Calculated properties

Crystal; System; Method; Remark; Ionisation energy of occupied level 17, counted from the highest, degenerate levels grouped [eV]; Ionisation energy of occupied level 18, counted from the highest, degenerate levels grouped [eV]; Ionisation energy of occupied level 19, counted from the highest, degenerate levels grouped [eV]; Ionisation energy of occupied level 20, counted from the highest, degenerate levels grouped [eV]; Ionisation energy of occupied level 21, counted from the highest, degenerate levels grouped [eV]
gaseous SiCl3(StBu); name: (tert-butanethiolato)trichlorosilane; G0W0@ωB97X-D3(BJ)//ωB97X-D3(BJ); not checked against measurements; 22.3; 22.8; 25.3; 26.2; 26.5